CaPr2Pd2 (C2/m) / r²SCAN (remark: 4f moments left out) / magnetic moment per atom 0.12 μ_B/atom
double perovskite Ba2LuTaO6 / r²SCAN / magnetic moment per atom 0.00 μ_B/atom
Ba7Cu4S4 (P-3m1, No. 164) / GGA-PBE / magnetic moment per atom 0.00 μ_B/atom
ScOs3B4 (Cmcm, No. 63) / r²SCAN / magnetic moment per atom 0.00 μ_B/atom